Task: estimate the r²SCAN+rVV10 result for 1L α-In₂Se₃ (tetrahedral In down) supported on VS₂.
Answer: unrelaxed work of separation 0.260 J/m², spacing 3.325 Å, work function of the contact 5.681 eV and change of vacuum level on adding the sheet 0.941 eV

Q: What does r²SCAN+rVV10 give for Pm-3m YB6(111) on Fd-3m ZnGa2O4(111)?
A: The shortest distance across is 1.57 Å and the interface dipole is 2.56 eV.

Task: estimate the HSE06 + spin-orbit coupling result for the InP–ZnSe₀.₆₂₅Te₀.₃₇₅ heterointerface, (110) orientation, at the in-plane lattice constant of InP.
Answer: hole barrier from the first layer into the second -0.040 eV, computed first layer's gap 1.384 eV and computed second layer's gap 1.740 eV

Task: estimate the r²SCAN+rVV10 result for WO₃(1̄01) covered by Ir(001) (remark: this method failed a lab check: a work of adhesion's change between two substrates).
Answer: work of separation 0.82 J/m², work of adhesion (at most twice the metal's surface energy) 0.82 J/m² and contact angle 140 degrees

Task: estimate the r²SCAN+rVV10 result for I-42m Cu2WS4(001) on P-43m Cu3NbSe4(100).
Answer: shortest distance across 2.30 Å

Q: What does r²SCAN give for Ti₅Si₃ on a H-terminated diamond(001) substrate?
A: The interface energy is 2.35 J/m².

Q: What does r²SCAN+rVV10 give for AlN(101̄0) covered by Ba(110) (remark: this method failed its lab check)?
A: The work of separation is 1.53 J/m², the work of adhesion (at most twice the metal's surface energy) is 0.80 J/m² and the contact angle is 0 degrees.

Q: What does r²SCAN with HSE06 band edges give for OsB2 on Ge(111) (remark: this method failed its lab check)?
A: The electron barrier is 0.52 eV and the hole barrier is 0.13 eV.

Q: What does r²SCAN+rVV10 with HSE06 band edges give for the TiSi₂(010) (Cmcm)/orthorhombic SrBi₂Ta₂O₉(100) interface (remark: this method failed a lab check: a barrier's change between two metals on one substrate)?
A: The electron barrier is 0.47 eV and the hole barrier is 3.27 eV.

Q: What does r²SCAN give for the a-Ta₀.₉Si₀.₁O₂.₄₅–Si interface (remark: a learned potential made the glass; this method failed its lab check)?
A: The insulator density is 6.318 g/cm³ and the insulator's optical permittivity is 3.670.

Q: What does r²SCAN give for ZrVSi on an InAlP₂(001) substrate?
A: The interface energy is -0.96 J/m².

Q: What does a dielectric-dependent hybrid + spin-orbit coupling give for the LaAl₀.₇₅Sc₀.₂₅O₃–SrTi₀.₂₅Ge₀.₇₅O₃ heterointerface, (001) orientation, at the in-plane lattice constant of SrTi₀.₂₅Ge₀.₇₅O₃?
A: The hole barrier from the first layer into the second is -0.038 eV, the computed first layer's gap is 5.736 eV and the computed second layer's gap is 4.438 eV.

Task: estimate the r²SCAN+rVV10 with HSE06 band edges result for cubic MnSe(100) covered by cubic HgF₂(100).
Answer: valence offset (film less substrate) -1.97 eV and conduction offset (film less substrate) -1.68 eV

Q: What does r²SCAN+rVV10 give for hexagonal ZrTe(101̄0)/monoclinic CaGa₄O₇(110)?
A: The shortest distance across is 2.66 Å and the interface dipole is -0.45 eV.

Q: What does r²SCAN+rVV10 give for cubic MgAu(110)/tetragonal MgF₂(110)?
A: The shortest distance across is 2.03 Å and the interface dipole is 0.06 eV.

Q: What does r²SCAN give for the a-Mg₀.₈B₀.₂O₀.₈N₀.₂–Ge interface (remark: a learned potential made the glass; this method failed its lab check)?
A: The insulator density is 2.623 g/cm³ and the insulator's optical permittivity is 2.937.

Task: estimate the r²SCAN+rVV10 with HSE06 band edges result for the cubic TbAs(100)/tetragonal ThCl₄(001) interface (remark: this method failed a lab check: a barrier's change between two metals on one substrate; 4f levels left out).
Answer: electron barrier 1.14 eV and hole barrier 3.94 eV

Q: What does r²SCAN give for Tl on a ZnS(110) substrate?
A: The interface energy is 0.41 J/m².

Q: What does r²SCAN+rVV10 give for orthorhombic GeS(100)/orthorhombic TaVO₅(100)?
A: The work of separation is 0.17 J/m², the shortest distance across is 2.49 Å and the interface dipole is -1.22 eV.

Q: What does a dielectric-dependent hybrid + spin-orbit coupling give for KNbO3/Sr0.5Ca0.5ZrO3 on Sr0.5Ca0.5ZrO3(001)?
A: The hole barrier from the first layer into the second is 0.687 eV, the computed first layer's gap is 2.775 eV and the computed second layer's gap is 6.002 eV.

Q: What does r²SCAN+rVV10 give for cubic LaMg₃(110)/cubic Lu₂O₃(110)?
A: The shortest distance across is 1.98 Å and the interface dipole is 2.04 eV.

Q: What does r²SCAN+rVV10 give for cubic PbS(100)/cubic ZrOS(100)?
A: The work of separation is 1.21 J/m², the shortest distance across is 2.51 Å and the interface dipole is 0.26 eV.

Q: What does r²SCAN+rVV10 with HSE06 band edges give for the cubic LuMg(110)/tetragonal Si₃Ge(112) [diamond structure (110)] interface (remark: this method failed a lab check: a barrier's change between two metals on one substrate)?
A: The electron barrier is 0.28 eV and the hole barrier is 0.54 eV.

Q: What does r²SCAN+rVV10 give for HfSiO₄(100) covered by CuZn(110)?
A: The spacing is 1.90 Å.